W2AsTe4 in P-3m1, temperature: 300; r2SCAN+rVV10; lattice thermal conductivity in its best direction at 300 K by the Boltzmann equation in r2SCAN 29.58 W/(m K); mean lattice thermal conductivity with one isotope of each element at 300 K by the Boltzmann equation in r2SCAN 20.57 W/(m K); share of the heat-carrying phonons' scattering that is by four-phonon collisions at 300 K by the Boltzmann equation in r2SCAN 6.7 %; free path beyond which half of the heat is carried at 300 K by the Boltzmann equation in r2SCAN 118.9 nm; lattice thermal conductivity along a at 300 K by the Boltzmann equation in r2SCAN 29.58 W/(m K); lattice thermal conductivity along b at 300 K by the Boltzmann equation in r2SCAN 29.58 W/(m K)
orthorhombic lead hafnate in Pbam, temperature: 300; r2SCAN; lattice thermal conductivity in its best direction at 300 K by the Boltzmann equation in r2SCAN 1.27 W/(m K); mean lattice thermal conductivity with one isotope of each element at 300 K by the Boltzmann equation in r2SCAN 1.18 W/(m K); share of the heat-carrying phonons' scattering that is by four-phonon collisions at 300 K by the Boltzmann equation in r2SCAN 19.6 %; free path beyond which half of the heat is carried at 300 K by the Boltzmann equation in r2SCAN 1.1 nm; lattice thermal conductivity along a at 300 K by the Boltzmann equation in r2SCAN 1.10 W/(m K); lattice thermal conductivity along b at 300 K by the Boltzmann equation in r2SCAN 1.27 W/(m K)
In6TeO12 in R-3, temperature: 300; r2SCAN; lattice thermal conductivity in its best direction at 300 K by the Boltzmann equation in r2SCAN 6.12 W/(m K); mean lattice thermal conductivity with one isotope of each element at 300 K by the Boltzmann equation in r2SCAN 5.21 W/(m K); share of the heat-carrying phonons' scattering that is by four-phonon collisions at 300 K by the Boltzmann equation in r2SCAN 14.0 %; free path beyond which half of the heat is carried at 300 K by the Boltzmann equation in r2SCAN 72.0 nm; lattice thermal conductivity along a at 300 K by the Boltzmann equation in r2SCAN 4.75 W/(m K); lattice thermal conductivity along b at 300 K by the Boltzmann equation in r2SCAN 4.75 W/(m K)
BiRh3S6 in P-31c, temperature: 300; r2SCAN+rVV10; lattice thermal conductivity in its best direction at 300 K by the Boltzmann equation in r2SCAN 8.64 W/(m K); mean lattice thermal conductivity with one isotope of each element at 300 K by the Boltzmann equation in r2SCAN 6.70 W/(m K); share of the heat-carrying phonons' scattering that is by four-phonon collisions at 300 K by the Boltzmann equation in r2SCAN 5.1 %; free path beyond which half of the heat is carried at 300 K by the Boltzmann equation in r2SCAN 19.5 nm; lattice thermal conductivity along a at 300 K by the Boltzmann equation in r2SCAN 8.64 W/(m K); lattice thermal conductivity along b at 300 K by the Boltzmann equation in r2SCAN 8.64 W/(m K)
KYMg4Se4S2 in P-3m1, temperature: 300; r2SCAN; lattice thermal conductivity in its best direction at 300 K by the Boltzmann equation in r2SCAN 10.00 W/(m K); mean lattice thermal conductivity with one isotope of each element at 300 K by the Boltzmann equation in r2SCAN 7.80 W/(m K); share of the heat-carrying phonons' scattering that is by four-phonon collisions at 300 K by the Boltzmann equation in r2SCAN 13.0 %; free path beyond which half of the heat is carried at 300 K by the Boltzmann equation in r2SCAN 31.3 nm; lattice thermal conductivity along a at 300 K by the Boltzmann equation in r2SCAN 10.00 W/(m K); lattice thermal conductivity along b at 300 K by the Boltzmann equation in r2SCAN 10.00 W/(m K)
Ru2HfSi in Fm-3m, temperature: 300; r2SCAN; lattice thermal conductivity in its best direction at 300 K by the Boltzmann equation in r2SCAN 16.04 W/(m K); mean lattice thermal conductivity with one isotope of each element at 300 K by the Boltzmann equation in r2SCAN 17.93 W/(m K); share of the heat-carrying phonons' scattering that is by four-phonon collisions at 300 K by the Boltzmann equation in r2SCAN 4.4 %; free path beyond which half of the heat is carried at 300 K by the Boltzmann equation in r2SCAN 28.1 nm; lattice thermal conductivity along a at 300 K by the Boltzmann equation in r2SCAN 16.04 W/(m K); lattice thermal conductivity along b at 300 K by the Boltzmann equation in r2SCAN 16.04 W/(m K)
InAsS4 in I-4; r2SCAN+rVV10; lattice thermal conductivity in its best direction at 300 K by the Boltzmann equation in r2SCAN 3.37 W/(m K)
Rb4ZnGa12Sb4P6 in I-43m, temperature: 300; r2SCAN; lattice thermal conductivity in its best direction at 300 K by the Boltzmann equation in r2SCAN 2.33 W/(m K); share of the heat-carrying phonons' scattering that is by four-phonon collisions at 300 K by the Boltzmann equation in r2SCAN 6.4 %; free path beyond which half of the heat is carried at 300 K by the Boltzmann equation in r2SCAN 71.8 nm; lattice thermal conductivity along a at 300 K by the Boltzmann equation in r2SCAN 2.33 W/(m K); lattice thermal conductivity along b at 300 K by the Boltzmann equation in r2SCAN 2.33 W/(m K); lattice thermal conductivity along c at 300 K by the Boltzmann equation in r2SCAN 2.33 W/(m K)
GaAl3O6 in Cm, temperature: 300, grain: 20; r2SCAN; lattice thermal conductivity in its best direction at 300 K by the Boltzmann equation in r2SCAN 36.39 W/(m K); mean lattice thermal conductivity with one isotope of each element at 300 K by the Boltzmann equation in r2SCAN 26.32 W/(m K); share of the heat-carrying phonons' scattering that is by four-phonon collisions at 300 K by the Boltzmann equation in r2SCAN 2.9 %; free path beyond which half of the heat is carried at 300 K by the Boltzmann equation in r2SCAN 68.9 nm; lattice thermal conductivity along a at 300 K by the Boltzmann equation in r2SCAN 18.54 W/(m K); lattice thermal conductivity along b at 300 K by the Boltzmann equation in r2SCAN 36.39 W/(m K)
Cs2HgCd4SnSe8 in C2/c, temperature: 300; r2SCAN+rVV10; lattice thermal conductivity in its best direction at 300 K by the Boltzmann equation in r2SCAN 0.28 W/(m K); mean lattice thermal conductivity with one isotope of each element at 300 K by the Boltzmann equation in r2SCAN 0.26 W/(m K); share of the heat-carrying phonons' scattering that is by four-phonon collisions at 300 K by the Boltzmann equation in r2SCAN 30.9 %; free path beyond which half of the heat is carried at 300 K by the Boltzmann equation in r2SCAN 2.9 nm; lattice thermal conductivity along a at 300 K by the Boltzmann equation in r2SCAN 0.28 W/(m K); lattice thermal conductivity along b at 300 K by the Boltzmann equation in r2SCAN 0.28 W/(m K)
Cd2Sn2As3P in C2; r2SCAN+rVV10; lattice thermal conductivity in its best direction at 300 K by the Boltzmann equation in r2SCAN 8.65 W/(m K)
RaGe2Te3Se2 in Fd-3m, temperature: 300; r2SCAN+rVV10; lattice thermal conductivity in its best direction at 300 K by the Boltzmann equation in r2SCAN 0.34 W/(m K); mean lattice thermal conductivity with one isotope of each element at 300 K by the Boltzmann equation in r2SCAN 0.35 W/(m K); share of the heat-carrying phonons' scattering that is by four-phonon collisions at 300 K by the Boltzmann equation in r2SCAN 27.1 %; free path beyond which half of the heat is carried at 300 K by the Boltzmann equation in r2SCAN 14.8 nm; lattice thermal conductivity along a at 300 K by the Boltzmann equation in r2SCAN 0.34 W/(m K); lattice thermal conductivity along b at 300 K by the Boltzmann equation in r2SCAN 0.34 W/(m K)
TiNiGe half-Heusler, temperature: 300, grain: 20; r2SCAN+rVV10; lattice thermal conductivity in its best direction at 300 K by the Boltzmann equation in r2SCAN 26.83 W/(m K); mean lattice thermal conductivity with one isotope of each element at 300 K by the Boltzmann equation in r2SCAN 30.93 W/(m K); share of the heat-carrying phonons' scattering that is by four-phonon collisions at 300 K by the Boltzmann equation in r2SCAN 3.6 %; free path beyond which half of the heat is carried at 300 K by the Boltzmann equation in r2SCAN 50.7 nm; lattice thermal conductivity along a at 300 K by the Boltzmann equation in r2SCAN 26.83 W/(m K); lattice thermal conductivity along b at 300 K by the Boltzmann equation in r2SCAN 26.83 W/(m K)
indium sulfide in Fddd, temperature: 300; r2SCAN; lattice thermal conductivity in its best direction at 300 K by the Boltzmann equation in r2SCAN 1.43 W/(m K); mean lattice thermal conductivity with one isotope of each element at 300 K by the Boltzmann equation in r2SCAN 1.18 W/(m K); share of the heat-carrying phonons' scattering that is by four-phonon collisions at 300 K by the Boltzmann equation in r2SCAN 10.0 %; free path beyond which half of the heat is carried at 300 K by the Boltzmann equation in r2SCAN 21.4 nm; lattice thermal conductivity along a at 300 K by the Boltzmann equation in r2SCAN 1.43 W/(m K); lattice thermal conductivity along b at 300 K by the Boltzmann equation in r2SCAN 1.13 W/(m K)
Cu2GaBS4 in Pna2_1, temperature: 300; r2SCAN; lattice thermal conductivity in its best direction at 300 K by the Boltzmann equation in r2SCAN 7.71 W/(m K); mean lattice thermal conductivity with one isotope of each element at 300 K by the Boltzmann equation in r2SCAN 6.80 W/(m K); share of the heat-carrying phonons' scattering that is by four-phonon collisions at 300 K by the Boltzmann equation in r2SCAN 8.9 %; free path beyond which half of the heat is carried at 300 K by the Boltzmann equation in r2SCAN 125.1 nm; lattice thermal conductivity along a at 300 K by the Boltzmann equation in r2SCAN 5.97 W/(m K); lattice thermal conductivity along b at 300 K by the Boltzmann equation in r2SCAN 6.54 W/(m K)
Pt2IrTeSe5 in Pm, temperature: 300; r2SCAN; lattice thermal conductivity in its best direction at 300 K by the Boltzmann equation in r2SCAN 34.76 W/(m K); mean lattice thermal conductivity with one isotope of each element at 300 K by the Boltzmann equation in r2SCAN 18.58 W/(m K); share of the heat-carrying phonons' scattering that is by four-phonon collisions at 300 K by the Boltzmann equation in r2SCAN 5.1 %; free path beyond which half of the heat is carried at 300 K by the Boltzmann equation in r2SCAN 109.6 nm; lattice thermal conductivity along a at 300 K by the Boltzmann equation in r2SCAN 15.94 W/(m K); lattice thermal conductivity along b at 300 K by the Boltzmann equation in r2SCAN 34.76 W/(m K)
Cd3O2S in Cc; r2SCAN; lattice thermal conductivity in its best direction at 300 K by the Boltzmann equation in r2SCAN 4.04 W/(m K); share of the lattice thermal conductivity in r2SCAN at 300 K that is left in grains of 50 nm 60 %
Ba11CdTe4O24 in I4_1/a, temperature: 300; r2SCAN+rVV10; lattice thermal conductivity in its best direction at 300 K by the Boltzmann equation in r2SCAN 1.33 W/(m K); mean lattice thermal conductivity with one isotope of each element at 300 K by the Boltzmann equation in r2SCAN 1.24 W/(m K); share of the heat-carrying phonons' scattering that is by four-phonon collisions at 300 K by the Boltzmann equation in r2SCAN 8.9 %; free path beyond which half of the heat is carried at 300 K by the Boltzmann equation in r2SCAN 35.1 nm; lattice thermal conductivity along a at 300 K by the Boltzmann equation in r2SCAN 1.33 W/(m K); lattice thermal conductivity along b at 300 K by the Boltzmann equation in r2SCAN 1.33 W/(m K)
Cs3AlSb2 in P2_1/c, temperature: 300; r2SCAN+rVV10; lattice thermal conductivity in its best direction at 300 K by the Boltzmann equation in r2SCAN 0.32 W/(m K); mean lattice thermal conductivity with one isotope of each element at 300 K by the Boltzmann equation in r2SCAN 0.28 W/(m K); share of the heat-carrying phonons' scattering that is by four-phonon collisions at 300 K by the Boltzmann equation in r2SCAN 13.2 %; free path beyond which half of the heat is carried at 300 K by the Boltzmann equation in r2SCAN 9.8 nm; lattice thermal conductivity along a at 300 K by the Boltzmann equation in r2SCAN 0.32 W/(m K); lattice thermal conductivity along b at 300 K by the Boltzmann equation in r2SCAN 0.25 W/(m K)
ScRhO3 in R3c, temperature: 300, grain: 20; r2SCAN; lattice thermal conductivity in its best direction at 300 K by the Boltzmann equation in r2SCAN 29.61 W/(m K); mean lattice thermal conductivity with one isotope of each element at 300 K by the Boltzmann equation in r2SCAN 25.16 W/(m K); share of the heat-carrying phonons' scattering that is by four-phonon collisions at 300 K by the Boltzmann equation in r2SCAN 2.6 %; free path beyond which half of the heat is carried at 300 K by the Boltzmann equation in r2SCAN 65.1 nm; lattice thermal conductivity along a at 300 K by the Boltzmann equation in r2SCAN 22.92 W/(m K); lattice thermal conductivity along b at 300 K by the Boltzmann equation in r2SCAN 22.92 W/(m K)
Be2SiO4 in R-3, temperature: 300; r2SCAN; lattice thermal conductivity in its best direction at 300 K by the Boltzmann equation in r2SCAN 81.01 W/(m K); mean lattice thermal conductivity with one isotope of each element at 300 K by the Boltzmann equation in r2SCAN 61.08 W/(m K); share of the heat-carrying phonons' scattering that is by four-phonon collisions at 300 K by the Boltzmann equation in r2SCAN 2.6 %; free path beyond which half of the heat is carried at 300 K by the Boltzmann equation in r2SCAN 167.1 nm; lattice thermal conductivity along a at 300 K by the Boltzmann equation in r2SCAN 50.35 W/(m K); lattice thermal conductivity along b at 300 K by the Boltzmann equation in r2SCAN 50.35 W/(m K)
BaCd2Sb2 in Pnma, temperature: 300; r2SCAN+rVV10; lattice thermal conductivity in its best direction at 300 K by the Boltzmann equation in r2SCAN 1.08 W/(m K); mean lattice thermal conductivity with one isotope of each element at 300 K by the Boltzmann equation in r2SCAN 0.74 W/(m K); share of the heat-carrying phonons' scattering that is by four-phonon collisions at 300 K by the Boltzmann equation in r2SCAN 10.3 %; free path beyond which half of the heat is carried at 300 K by the Boltzmann equation in r2SCAN 9.3 nm; lattice thermal conductivity along a at 300 K by the Boltzmann equation in r2SCAN 0.53 W/(m K); lattice thermal conductivity along b at 300 K by the Boltzmann equation in r2SCAN 1.08 W/(m K)
Be4WO7 in F-43m, temperature: 300; r2SCAN; lattice thermal conductivity in its best direction at 300 K by the Boltzmann equation in r2SCAN 43.21 W/(m K); mean lattice thermal conductivity with one isotope of each element at 300 K by the Boltzmann equation in r2SCAN 44.09 W/(m K); share of the heat-carrying phonons' scattering that is by four-phonon collisions at 300 K by the Boltzmann equation in r2SCAN 3.2 %; free path beyond which half of the heat is carried at 300 K by the Boltzmann equation in r2SCAN 160.3 nm; lattice thermal conductivity along a at 300 K by the Boltzmann equation in r2SCAN 43.21 W/(m K); lattice thermal conductivity along b at 300 K by the Boltzmann equation in r2SCAN 43.21 W/(m K)
LiCu2TaS4 in P-42m, temperature: 300; r2SCAN; lattice thermal conductivity in its best direction at 300 K by the Boltzmann equation in r2SCAN 6.58 W/(m K); mean lattice thermal conductivity with one isotope of each element at 300 K by the Boltzmann equation in r2SCAN 5.06 W/(m K); share of the heat-carrying phonons' scattering that is by four-phonon collisions at 300 K by the Boltzmann equation in r2SCAN 12.2 %; free path beyond which half of the heat is carried at 300 K by the Boltzmann equation in r2SCAN 76.6 nm; lattice thermal conductivity along a at 300 K by the Boltzmann equation in r2SCAN 6.58 W/(m K); lattice thermal conductivity along b at 300 K by the Boltzmann equation in r2SCAN 6.58 W/(m K)